First-principles data

crystal & symmetry & theory & result \\
\hline
Sc$_{2}$Zr$_{5}$O$_{13}$ & Cm, no. 8 & DFT (PBE) & calculated minimum direct band gap 4.06 eV \\
ThCo$_{2}$Ga$_{2}$ & I4/mmm, no. 139 & r2SCAN meta-GGA & maximum local magnetic moment 1.33 Bohr magnetons; saturation magnetization 0.00 T; abs(P(E$_{F}$)) 0.0 %; min(E$_{non}$-FM) − E$_{FM}$ -76 meV per magnetic atom \\
BeFeF$_{5}$ & Cmc2$_{1}$, no. 36 & r²SCAN+U & V/N 14 Å³/atom \\
Mn9Se8Br2 & P2 & r²SCAN+rVV10 & V/N 25 Å³/atom \\